First-principles data

We ran r²SCAN on HSE06 geometries on C on N's site in wurtzite AlN (space group P63mc) (charge 0, spin 1/2, about Cs symmetry, nucleus: Al with 3 N at 1.87 to 1.89 Å and 1 C at 2.03 Å, 2.03 Å from the atom with the most spin) (remark: the isotropic part lacks core polarization) and found that its isotropic ²⁷Al hyperfine coupling a is 50.1 MHz and its axial ²⁷Al hyperfine coupling b (A∥ = a + 2b) is 16.4 MHz. When gas-phase SH⁺ formation via e⁻ + Se(SH)₂ → Se(SH) + SH⁺ + 2e⁻ is calculated with PBE0-D3(BJ)//ωB97X-D3(BJ) (remark: not checked against measurements), the thermochemical threshold energy at 0 K is 12.54 eV. When interstitial N in monoclinic HfO2 (space group P21/c) (charge +2, spin 1/2, about C1 symmetry) is calculated with PBEsol on HSE06 geometries, the net spin on all the Hf atoms is 0.03 electrons, the net spin on all the N atoms is 0.61 electrons and the net spin on all the O atoms is 0.36 electrons. We ran ωB97M-V//ωB97X-D3(BJ) on the F⁻ + CH₂FCHF⁺ ion-pair channel of gas-phase CH₂FCHF₂ under electron impact (parent molecule: 1,1,2-trifluoroethane) (remark: not checked against measurements) and found that its thermochemical threshold energy at 0 K is 10.13 eV. We ran r²SCAN on HSE06 geometries on Pt in an interstitial position in beta-silicon nitride (charge +1, spin 1/2, about Ci symmetry, nucleus: N with 3 Si at 1.77 Å and 1 Pt at 2.40 Å, 2.4 Å from the atom with the most spin, mean of 4 alike) and found that its quadrupole coupling eQVzz/h of ¹⁴N is -0.87 MHz and its net spin on the atom (in its Voronoi cell) is 0.081 electrons. When an O vacancy in a stack of monoclinic HfO2(010) between TiN(001) electrodes (7.2 Å from the electrode's outer plane at interface 2, in the monoclinic HfO2, at a site bonded to 3 Hf, 9.4×10¹³ per cm²) is calculated with HSE06 (remark: one site in one model), the charge state at the electrode's Fermi level is 0.00 e, the number of Bader electrons that the electrode gains from the defect is 0.00 and the shortest distance across the vacancy, Hf-Hf is 3.27 Å. We ran r2SCAN on a Zn atom (bonded to 4 O; 3.62 Å from the defect) at an O vacancy holding one H (charge +1; as H on metal; the missing O was bonded to 4 Zn; nearest metals Zn at 2.0 Å, Zn at 2.0 Å, Zn at 2.0 Å, Zn at 3.0 Å and Zn at 3.4 Å) in amorphous 1:1:4 indium-gallium-zinc oxide (remark: such values missed their lab check; a learned potential made the glass) and found that its quadrupole coupling C_Q of ⁶⁷Zn is -17.8 MHz and its field-gradient asymmetry η is 0.57. We ran HISS on a single H trapped at an O vacancy in amorphous In–Zn–O with an In:Zn cation ratio of 1:5 (sample of 17 electron-trapping sites, Fermi energy at the conduction band edge) (remark: a learned potential made the glass; not checked against measurements) and found that its share of sites whose stable charge is +1 is 94 % and its share of sites whose stable charge is -1 is 6 %. When C replacing O in monoclinic HZO (space group Pc, no. 7) (polar orthorhombic phase, Hf and Zr in alternate (001) planes, charge +1, spin 1/2, on the O site with 2 Hf and 2 Zr at a mean 2.19 Å, about C1 symmetry, nucleus: O with 2 Zr at 2.04 to 2.27 Å and 1 Hf at 2.08 Å, 2.57 Å from the atom with the most spin) is calculated with DD-PBE0 on HSE06 geometries (remark: this charge is never the stable one), the isotropic ¹⁷O hyperfine coupling a is -18.8 MHz, the axial ¹⁷O hyperfine coupling b (A∥ = a + 2b) is -6.17 MHz, the quadrupole coupling eQVzz/h of ¹⁷O is 1.71 MHz and the net spin on the atom (in its Voronoi cell) is 0.041 electrons. We ran detailed balance with unit sticking on r²SCAN+rVV10//rev-vdW-DF2 on Al(CH3)2Cp adsorbed on Al/Co-terminated CoAl(110) (remark: the same calculation in rev-vdW-DF2 missed its lab check on binding energies; some starts fell apart, so it may be short-lived; the slab's lower magnetic state isn't used) and found that its log10 of the desorption rate constant in s⁻¹ (200 °C) is -5.5, its log10 of the desorption rate constant in s⁻¹ (300 °C) is -1.0 and its log10 of the desorption rate constant in s⁻¹ (400 °C) is 2.2. We ran r²SCAN on r²SCAN+rVV10 geometries on an O atom (in CHO; bonded to C, and to Ir of the surface) of reacted HCHO (split into CHO (on Ir) and H (on Ir)) on bare Ir(111) (coverage 0.98 per nm²) (remark: other products may be lower) and found that its Bader charge of O (ground state) is -1.07 e, its Bader charge of O (with the core hole, counting its charge) is -0.72 e and its adsorbate's gain of Bader electrons with the core hole (which overstates the charge transfer) is 0.82. When the dissociative attachment of a free electron to CH₃CHF (gas phase, products CH₃CF⁻ and H) (parent molecule: 1-fluoroethyl radical) is calculated with ωB97M-V//ωB97X-D3(BJ) (remark: not checked against measurements), the thermochemical threshold energy at 0 K is 3.47 eV.